DFT results

PBE run on Cd1 Mn1 Se1 Te1 [R3m, rhombohedral] (remark: not the ground state) finished: largest spin moment on one atom = 4.524 μB
PBE+U run on Ag1 F6 V1 Zn1 [P-31c, trigonal] finished: largest spin moment on one atom = 1.890 μB
HSE06 run on LiFeMn2O6 [R3] finished: largest spin moment on one atom = 3.899 μB
PBE+U run on Ca4 Fe7 Ni2 O17 [P1, triclinic] finished: largest spin moment on one atom = 4.240 μB